Simulation summary

[PBEsol] ordered Mg0.5Zn1.5LaIn2 (C222), Ge replacing In (site 2 of 3), 1 in 12: DOS near EF (about ±0.4 eV) = 0.348 states/eV per atom
[r2SCAN] Sc4SnC2Se (P-6m2): DOS near EF (about ±0.4 eV) = 0.220 states/eV per atom
[r2SCAN+SOC] Sc3Ag4Ge2 (P31m), neutral Ag vacancy (12-fold site), 27-atom cell: DOS near EF (about ±0.4 eV) = 0.496 states/eV per atom
[r2SCAN] CrCoPt2 (P4/mmm), neutral Co vacancy, 32-atom cell: DOS near EF (about ±0.4 eV) = 0.798 states/eV per atom, degree of spin polarisation around EF = 26.17 %, net spin magnetisation per cell = 40.38 Bohr magnetons, max. atomic spin moment ms = 3.157 Bohr magnetons
[HSE06] Ga4Al4N7As (Cm), Hg replacing Al (site 3 of 4), 25% Hg (remark: doubtful: the k-mesh, or the interpolation on it, may be too coarse): DOS near EF (about ±0.4 eV) = 0.074 states/eV per atom
[PBEsol] TiPdAl (P63/mmc): DOS near EF (about ±0.4 eV) = 0.697 states/eV per atom
[TASK] Ni2AgAl3 (P4/mmm): DOS near EF (about ±0.4 eV) = 0.305 states/eV per atom
[r2SCAN] Y2Rh3Ge (R-3m), La replacing Y, 1 in 8: DOS near EF (about ±0.4 eV) = 0.495 states/eV per atom